Computed values

In the lab, Na0.5Bi0.5TiO3 (alloy, R3c) shows an optical gap of 3.03 eV (ceramic, direct-gap Tauc extrapolation, UV-visible Tauc plot). According to HSEsol, NaBiTi2O6 (P4mm) has a calculated min. direct gap of 3.986 eV.